Calculated properties

Sc3AlN4 (Pm) by DFT-PBE => mean bond length between the Sc site and its 4 nearest neighbours 2.140 Å
Ga₅N₆Sc (Cm) by DFT-PBE => mean bond length between the Sc site and its 4 nearest neighbours 2.072 Å
In₃O₆Sc (Cm) by DFT-PBE => mean bond length between the Sc site and its 4 nearest neighbours 2.125 Å
AlInN₃Sc (Cm) by DFT-PBE => mean bond length between the Sc site and its 4 nearest neighbours 2.093 Å
AlBN₄Sc₂ (Cm) by DFT-PBE => mean bond length between the Sc site and its 4 nearest neighbours 2.128 Å
GaIn₂N₆Sc₃ (Cm) by DFT-PBEsol => mean bond length between the Sc site and its 4 nearest neighbours 2.089 Å
Al₂InN₄Sc (Pm) by DFT-PBE => mean bond length between the Sc site and its 4 nearest neighbours 2.099 Å
Al₄Ga₃N₈Sc (Cm) by DFT (r2SCAN) => mean bond length between the Sc site and its 4 nearest neighbours 2.044 Å
In2Sc3Al3N8 (Cm) by DFT-PBE => mean bond length between the Sc site and its 4 nearest neighbours 2.084 Å
BGa₃N₈Sc₄ (Pm) by DFT-PBE => mean bond length between the Sc site and its 4 nearest neighbours 2.107 Å
LuScGaAlO6 (Cm) by DFT-PBE => mean bond length between the Sc site and its 4 nearest neighbours 2.051 Å
Al₂O₆ScY (I-42m) by DFT-PBE (remark: doubtful) => mean bond length between the Sc site and its 4 nearest neighbours 2.188 Å
B₃N₅Sc₂ (C2) by DFT-PBEsol => mean bond length between the Sc site and its 4 nearest neighbours 2.224 Å
IMgScSe₂ (P2/m) by DFT-PBEsol => mean bond length between the Sc site and its 4 nearest neighbours 2.630 Å